r²SCAN gives N-site Se in β-silicon nitride (space group #176) (net charge -3, at the N lattice position having 3 Si atoms 1.73 to 1.74 Å away) (remark: such values missed their lab check) an initial-state N 1s core-level binding energy shift relative to the pristine crystal for an atom 4.1 Å from the defect center of -1.23 eV. r²SCAN predicts that a defect pair of N-site As and N-site As in gallium nitride (GaN) (charge state 0) (remark: such values missed their lab check) has an initial-state N 1s core-level binding energy shift relative to the pristine crystal for an atom 2.9 Å from the defect center of -0.10 eV, a N 1s core-electron binding energy shift ΔCEBE referenced to defect-free bulk (initial-state model, mean of 2 atoms at a distance of 3.6 Å from the defect centre) of -0.01 eV, an initial-state N 1s core-level binding energy shift relative to the pristine crystal, averaged over 3 atoms at 4.3 Å from the defect center (lower value of 2 inequivalent site types at that distance) of -0.05 eV and an initial-state ΔEB(N 1s) w.r.t. perfect crystal (avg. of 2 atoms at r = 4.3 Å from defect center, higher-valued of 2 site types at this r) of 0.01 eV. r²SCAN gives a defect pair of Al-site B and N-site O in aluminum nitride (AlN) (charge state +1) (remark: such values missed their lab check) an initial-state ΔEB(N 1s), defective minus perfect crystal, for a single atom 2.1 Å from the defect centre (lower signed value of 2 site types there) of 1.27 eV, an initial-state ΔEB(N 1s) w.r.t. perfect crystal (avg. of 2 atoms at r = 2.1 Å from defect center, higher-valued of 2 site types at this r) of 1.35 eV, a N 1s core-electron binding energy shift ΔCEBE referenced to defect-free bulk (initial-state model, mean of 2 atoms at a distance of 3.8 Å from the defect centre) of 0.37 eV and a N 1s core-electron binding energy shift ΔCEBE referenced to defect-free bulk (initial-state model, mean of 2 atoms at a distance of 4.1 Å from the defect centre) of 0.34 eV.